Within DFT-HSE06, a Si dangling bond (backed by two N and one O) with added Cl near the interface of Si4O5N2 on Si(001) (4.1 Å into the amorphous Si4O5N2 from interface 1) (remark: one site in one model; shallow levels aren't counted; a lower structure may be missing) is found to have a stable charge state throughout the Si band gap of 0.00 e.
Within ωB97M-V//ωB97X-D3(BJ), the reactant complex of the gas-phase abstraction Ir(MeCp)(chd) + OH → Ir(cyclo[CH2CHCHCHCHCH])(MeCp) + H2O (doublet; chd: 1,3-cyclohexadiene) (remark: not checked against measurements) is found to have a ΔH(298 K) relative to separated reactants of -131.8 kJ mol⁻¹.
Within r²SCAN-D4//ωB97X-D3(BJ), the reaction SiH(NH₂)₃(g) → Si(NH₂)₃(g) + H(g) (remark: not checked against measurements) is found to have a bond dissociation energy D_0 of 3.82 eV.
Within optB88-vdW//r²SCAN+rVV10, the reaction [C5H7O2]* + Mo(NtBu)2(NMe2)2 → NMe2* + [C5H7O2]Mo(NtBu)2(NMe2) (Mo(NtBu)2(NMe2)2 = bis(tert-butylimido)bis(dimethylamido)molybdenum) at a full inhibitor layer of acetylacetone (enol) (bound by Hacac + NH2* → C5H7O2* + NH3; 3.4 per nm²) on a-Si₃N₄ surface bearing 4.3 NH₂ groups and 4.3 NH groups per nm² (1.16 nm² surface unit cell) (remark: not checked against measurements; crowded by its periodic images; from a constrained structure, not a true saddle; its edge-sharing tetrahedra may be unusually reactive; one patch of a glass that a learned potential made; the slab has a lower form) is found to have a surface reaction barrier starting from the adsorbed state of 5.66 eV.
Al on an interstitial site at the Frank sessile partial dislocation of interstitial type in cubic silicon (space group Fd3̄m, cubic) (Burgers vector 1/3⟨111⟩, line along ⟨110⟩, fault plane (111), core structure: 5/7 ring, with every atom fourfold, one defect per 15.4 Å of line) was studied in HSE06 on r²SCAN geometries (remark: the same calculation in r2SCAN missed its lab check), where its binding energy to the dislocation (positive = attractive) at a Fermi level 0.19 eV above the VBM equals 1.39 eV and its binding energy to the dislocation (positive = attractive) at a Fermi level 0.8 eV above the VBM equals 1.95 eV.
Within DFT-PBEsol, random substitution of tantalum by silicon in tetragonal ditantalum silicide (space group I4/mcm, tetragonal) (9% of Ta sites, equivalent to 6.2 per 100 total lattice sites) is found to have an RMS atomic displacement from lattice sites of 0.10 angstrom and a largest principal strain against the perfect crystal at equal volume (in any cell, uncertain by up to 2 points) of 1.2 %.
Within PBE0-D3(BJ)//ωB97X-D3(BJ), the gas-phase dissociation GaMe(Me-amd) → GaMe + Me-amd (Me-amd: N,N'-dimethylacetamidinato) (remark: not checked against measurements) is found to have a bond dissociation energy D_0 of 2.28 eV.
grain-boundary Ti in fcc Cu (Σ13 symmetric tilt, plane (431), axis [1̄11]) (with 1.02 solute atoms per square nanometre) was studied in DFT-PBEsol (remark: the same calculation in r2SCAN missed its lab check), where its most negative segregation energy among the sites, from the most stable site in bulk Cu (negative = attractive) equals -0.64 eV.
Within r²SCAN+rVV10, a C atom (bonded to H, 2 C and Ru; one of 8 alike) of intact adsorbed RuCp2 on bare (110) face of RuAl (at a coverage of 1.00/nm²) (remark: at best metastable, as a reacted form is lower) is found to have a C–H bond length of 1.08 angstrom, a d(C–C) of 1.43 angstrom, a C–Ru bond length of 2.17 angstrom and a height relative to the topmost heavy atom of the surface before adsorption of 6.1 angstrom.
Within ωB97M-V without VV10//ωB97X-D3(BJ), gaseous 1-C4F8 (name: octafluoro-1-butene) is found to have an electric dipole moment of 0.98 D and a static isotropic electronic polarizability α_iso of 8.47 Å3.
Within RPBE, Cu self-diffusion along the coincidence interface of Cu(111) with Ti(0001) (surface cell ratio 4:3, misorientation 30°, Ti strain ε1 = -0.6%, ε2 = -0.6%) (remark: the same calculation in r2SCAN missed its lab check; an idealized interface; metastable, as the host can rebuild around the defect; may depend on the cell's width) is found to have a change in diffusion activation energy from bulk to boundary (direction of lowest activation energy) of -0.51 eV.
A surface Si atom (bonded to 3 Ge, and to S of the adsorbate; 0.5 Å below the adsorbate-free surface's top heavy atom) beside reacted H2S (split into SH (on Si) and H (on Ge)) on clean Si₀.₅Ge₀.₅(100)-p(2×2) with buckled dimers (at a coverage of 0.82/nm²) was studied in r²SCAN+rVV10 (remark: one random arrangement of the alloy; other products may be lower), where its minimum bond distance r_min(Si–Ge) equals 2.39 angstrom, its longest Si–Ge bond length equals 2.46 angstrom and its d(Si–S_ads) equals 2.15 angstrom.
one Cr atom on free-standing monolayer GaS with one S vacancy in the upper face was studied in RPBE on r²SCAN+rVV10 geometries (remark: not checked against measurements; a trap on the path costs more to leave; from below, a trap on the path costs more to leave), where its ΔE‡ for downward passage through the sheet, relative to the landing site on the upper face equals 2.01 eV and its Eb(bottom→top) through the sheet, referenced to the landing site equals 1.29 eV.
Within ωB97X-D3(BJ), gaseous ZnCl2(C2H4) (name: dichloro(ethylene)zinc) is found to have a Zn partial atomic charge (Hirshfeld) of 0.50 e, a q_Hirshfeld per Cl atom of -0.32 e and an ethylene ligand charge (Hirshfeld) of 0.15 e.
Within harmonic transition-state theory on RPBE//rev-vdW-DF2, the dissociation of adsorbed CH₃O into adsorbed HCHO and H on Ru(101̄5) is found to have a log10(k1/s⁻¹), forward step, T = 200 °C of 6.8, a log10(k1/s⁻¹), forward step, T = 300 °C of 7.7, a log10(k1/s⁻¹), forward step, T = 400 °C of 8.4 and a log10(k_rev/s⁻¹) at 300 °C, per site at unit coverages of 6.6.
Within rev-vdW-DF2//r²SCAN+rVV10, tBuSH adsorbed on α-cristobalite SiO2(101) with 4.9 single silanols per nm² (coverage 0.61 per nm², intact) (remark: the same calculation in r2SCAN+rVV10 missed its lab check) is found to have an E_slab+ads − E_slab − E_ads,free of -0.59 eV.
Within B2GP-PLYP-D3(BJ)//ωB97X-D3(BJ), gaseous W(O)H⁺ (triplet, cation of: hydridooxotungsten) (remark: the singlet is spin-contaminated, so the true gap is probably about twice this) is found to have a singlet–triplet electronic energy gap (ES − ET) of 0.33 eV.
Within ωB97M-V//ωB97X-D3(BJ), gas-phase cleavage of the parent ion IrFCl₃⁺ into the fragment ion IrFCl₂⁺ and atomic Cl (remark: not checked against measurements; a ground state's spin is unsure) is found to have an energy change on dissociation at 0 K of 2.17 eV.
Within PBEsol (partly with r²SCAN force constants) + T-matrix and Boltzmann transport, Sc on Ga's site in zinc-blende GaAs (space group F-43m) (neutral) (remark: the same calculation in r2SCAN missed its lab check; from a small supercell, whose images affect the defect strongly) is found to have a lattice thermal conductivity at 300 K for a defect concentration of 1 × 10¹⁷ cm⁻³ of 35.9 W/mK, a lattice component of the thermal conductivity at 300 K with 1 × 10¹⁸ defects per cm³ of 35.3 W/mK, a κ_lat(300 K) at a defect concentration of 1×10¹⁹ cm⁻³ of 31.4 W/mK, a lattice thermal conductivity κL (300 K, 1e20 defects/cm³) of 20.6 W/mK and a lattice thermal conductivity at 300 K for a defect concentration of 1 × 10²¹ cm⁻³ of 9.74 W/mK.
Within ωB97M(2)//PBE0-D3(BJ), the gas-phase reaction SiBr4 + HF → SiFBr3 + HBr is found to have a ΔH(298 K) of reaction of -51.4 kJ mol⁻¹.
Within RPBE, oxygen vacancy near the a-SiO₂/a-InGaZnO₄ interface (3.1 Å into the amorphous InGaZnO4 from interface 2, total charge 0, reaction: the O vacancy + H2 → 2 H on its cations) (remark: one path at one site in one model; an end point may not be fully relaxed; more than one step, with one saddle converged; the path dips below its start; the reactants have a lower arrangement; not checked against measurements) is found to have an Ea (forward) of 0.14 eV.
Within harmonic transition-state theory on RPBE//rev-vdW-DF2, the elementary step SiCl₃N(C(CH₃)(NCH₃))(CH₃)* → SiCl₂N(C(CH₃)(NCH₃))(CH₃)* + Cl* on the nickel-terminated (100) surface of δ-Ni₂Si (lattice parameters b < a < c) (remark: DFT didn't follow the whole path) is found to have a log10(k_rev/s⁻¹) at 300 °C, per site at unit coverages of -5.8 and a log10 of the reactive uptake coefficient per gas-surface collision at T = 300 °C of -16.3.
Within HSE06 ΔSCF on r²SCAN+rVV10 geometries, a surface In atom (bonded to 3 O; 1.3 Å below the adsorbate-free surface's top heavy atom) beside reacted Si2H6 (split into H3OSi (with O from the slab, with no bond to the surface) and SiH3 (on O)) on bare, unpassivated amorphous InGaZnO₄ (at a coverage of 0.86/nm²) (remark: its lab check passed, but had no case like this; one small patch, and a learned potential made the glass; its calibration, in a metal, may not carry over; other products may be lower) is found to have an In 3d5/2 BE (vs. E_vac of the adsorbate-free surface, one-point calibration to experiment) of 450.15 eV.
the gas-phase reaction GaCp3 + H2O → GaCp2(OH) + CpH was studied in transition-state theory on CCSD(T)//PBE0-D3(BJ) (remark: not checked against measurements; the barrier from the reactants' complex may be much higher), where its log10(k_obs/s⁻¹) under pseudo-first-order conditions, 100 Pa co-reactant, 200 °C equals -0.1, its log10(k_obs/s⁻¹) under pseudo-first-order conditions, 100 Pa co-reactant, 300 °C equals 0.2 and its log10(k_obs/s⁻¹) under pseudo-first-order conditions, 100 Pa co-reactant, 400 °C equals 0.5.